Computed values

With PET-MAD, we obtain for the (0001) Ga2Ti4N3 surface (space group R-3m, no. 166) a transition-state energy for H2 dissociation (MLIP energies and geometries) of 0.92 eV and a H2 dissociation final-state energy E_FS (adjacent fragments, ML potential energies and geometries) of -0.17 eV.
With PET-MAD, we obtain for the (001) surface of ZrVGe (space group I4/mmm) a transition-state energy for H2 dissociation (MLIP energies and geometries) of 0.46 eV, a ΔE_ads of undissociated H2 (relaxed and computed with an ML potential) of -0.16 eV and a H2 dissociation final-state energy E_FS (adjacent fragments, ML potential energies and geometries) of -0.23 eV.
With PET-MAD, we obtain for the (111) YMg2Si2 surface (space group P4/mmm, no. 123) a transition-state energy for H2 dissociation (MLIP energies and geometries) of 0.37 eV, a ΔE_ads of undissociated H2 (relaxed and computed with an ML potential) of -0.15 eV and a H2 dissociation final-state energy E_FS (adjacent fragments, ML potential energies and geometries) of -0.68 eV.
With PET-MAD, we obtain for the (112) surface of LaCu2Sn2 (space group P4/nmm) a transition-state energy for H2 dissociation (MLIP energies and geometries) of 0.07 eV, a ΔE_ads of undissociated H2 (relaxed and computed with an ML potential) of -0.11 eV and a H2 dissociation final-state energy E_FS (adjacent fragments, ML potential energies and geometries) of -0.52 eV.
Calculations on the (10-12) ZrBeSi surface (space group P63/mmc, no. 194) with PET-MAD yield a transition-state energy for H2 dissociation (MLIP energies and geometries) of -0.40 eV, a ΔE_ads of undissociated H2 (relaxed and computed with an ML potential) of -0.52 eV and a H2 dissociation final-state energy E_FS (adjacent fragments, ML potential energies and geometries) of -2.52 eV.